Calculated properties

DFT (PBE) run on zinc-blende CdS in F-43m, +3% biaxial strain in the (111) plane finished: theoretical band gap = 0.8 eV; vs experimental value: unstrained CdS (sphalerite, F-43m): band gap = 2.42 eV (298 K)
HSE06 hybrid DFT run on GaS, sheet finished: theoretical band gap = 3.4 eV
r2SCAN meta-GGA run on trigonal W3Ti2HfN6 in #156 finished: volume = 10 Å³/atom
DFT (PBEsol) run on trigonal NbTaTiC3 in #164, pressurized to 2 GPa finished: lattice constant a = 3.108 Å, lattice constant c = 15.18 Å, density = 9.359 g/cm³, mean distance to the nearest neighbour = 2.186 Å, shortest distance from Ti to its first shell of neighbours = 2.162 Å, longest distance from Ti to its first shell of neighbours = 2.184 Å
PET-OMAD-S (machine-learned potential) run on monoclinic W2InCuO8 in #15, -1% biaxial strain parallel to (001) finished: energy relative to the unstrained cell = 1.268 meV/atom, mean in-plane stress, positive in tension = -1.783 GPa
LAK run on rhombohedral GaIn3P3As in #160, -1% biaxial strain parallel to (0001) finished: theoretical band gap = 1.0 eV
DFT (PBE) run on tetragonal TaPb2LaO6 in #123 finished: lowest optical phonon at the zone centre (negative if imaginary) = -328.7 cm⁻¹
DFT (PBEsol) run on W3GaN in Pm-3m finished: density of states within about 0.2 eV of the Fermi level = 0.481 states/eV per atom
DFT (PBE) run on tetragonal Al16Ni3Ho4 in #123 finished: energy of formation = -0.5 eV/atom
DFT (PBE) run on MgZnTe2 in P3m1, +2% biaxial strain in the (0001) plane finished: lattice constant a = 4.563 Å, lattice constant c = 7.292 Å, density = 4.357 g/cm³, mean distance to the nearest neighbour = 2.734 Å, shortest distance from Zn to its first shell of neighbours = 2.688 Å, longest distance from Zn to its first shell of neighbours = 2.759 Å
WC run on hexagonal IrAs in #194, in the CoAs lattice finished: density of states within about 0.2 eV of the Fermi level = 0.413 states/eV per atom, mean Fermi velocity = 8.319 10⁵ m/s
SCAN run on tetragonal VTiO4 in #119, initialized in the I-4m2 phase (remark: doubtful: it includes the strain energy of another functional's geometry) finished: energy of formation = -3.0 eV/atom
DFT (PBEsol) run on tetragonal MnFe2 in #139 (remark: doubtful) finished: energy of formation = 0.0 eV/atom
DFT (PBE) run on hexagonal Ni6GeSi2 in #189 finished: density = 7.763 g/cm³, mean distance to the nearest neighbour = 2.361 Å, lattice constant a = 6.515 Å, lattice constant c = 2.798 Å, mean distance from the Ni site to its first shell of neighbours = 2.550 Å
HSE06@PBE run on trigonal LuLaO3 in #156, uniaxial strain ∥ [11-20]: +1.5% (remark: doubtful: the k-points may have missed a band edge, or a crossing of bands) finished: theoretical smallest direct gap = 6.380 eV; vs experimental value: unstrained LuLaO3 (perovskite, Pnma): optical gap = 5.6 eV
MACE-MPA-0 (machine-learned potential) run on trigonal Ge5Si2C in #156, uniaxial strain ∥ [11-20]: -1.5% finished: energy relative to the unstrained cell = 1.369 meV/atom, uniaxial stress, positive in tension = -1.453 GPa
MACE-MPA-0 (machine-learned potential) run on rhombohedral Zn2HgMg2O5 in #160 finished: bulk modulus = 106 GPa
DFT (PBE) run on hexagonal Co2Rh in #187 finished: volume = 12 Å³/atom
SevenNet-l3i5+D3(BJ) (machine-learned potential) run on Al4TeSeS2 in P3m1, +0.5% biaxial strain in the (0001) plane (remark: without LO-TO splitting) finished: top optical phonon = 518 cm-1
HSE06@PBE run on YAl7N8 in P4/mmm finished: theoretical smallest direct gap = 1.683 eV
PBE+D3(BJ) run on trigonal ordered In0.75Ga0.25Se in #156, uniaxial strain ∥ [11-20]: -1% finished: mean transverse strain = 0.234 %
DFT-LDA run on tetragonal Hf3PbSr2O9 in #123, pressurized to 4 GPa finished: theoretical smallest direct gap = 3.133 eV
r2SCAN meta-GGA run on tetragonal CrPb2O4 in #142 finished: net moment = 0.0 μB/atom
MACE-MPA-0 (machine-learned potential) run on monoclinic CrCsP2Se7 in #5, uniaxial strain ∥ [100]: -0.5% finished: energy relative to the unstrained cell = 0.089 meV/atom, uniaxial stress, positive in tension = -0.171 GPa
DFT (PBEsol) run on cinnabar-type HgSe in P3121, +4.5% biaxial strain in the (10-10) plane finished: lattice constant c = 10.13 Å, density = 8.713 g/cm³, mean distance to the nearest neighbour = 2.536 Å, shortest distance from Hg to its first shell of neighbours = 2.529 Å, strain normal to the (10-10) plane = -3.921 %; vs experimental value: unstrained HgSe (F-43m): density = 8.25 g/cm³ (300 K)
rSCAN run on monoclinic HfGe2Si3N8 in #5, -3% biaxial strain parallel to (001) (remark: doubtful) finished: hole mass (harmonic mean over directions) = 1.401 m_e
PET-OMat-S+D3(BJ) (machine-learned potential) run on rhombohedral InNaSe2 in #166, uniaxial strain ∥ [1-100]: +1.2% finished: lowest optical phonon at the zone centre (negative if imaginary) = 93.16 cm⁻¹
r2SCAN+rVV10 run on hexagonal ReNbB4 in #187 finished: theoretical band gap = 0.0 eV
DFT (PBEsol) run on monoclinic Sc2GeSiO7 in #8, +1.6% biaxial strain parallel to (010) finished: mean electron mass = 2.40 m_e
HSE06@PBE run on Zn4Se2STe in Pm, -1.5% biaxial strain in the (010) plane finished: theoretical smallest direct gap = 1.890 eV
HSE06 hybrid DFT run on CdHgS2 in P-4m2, -1.5% biaxial strain in the (001) plane finished: theoretical band gap = 0.9 eV
DFT (PBE) run on hexagonal delafossite CuScO2 finished: theoretical band gap = 2.5 eV; vs experimental value: CuScO2 (phase not stated): band gap = 3.5 eV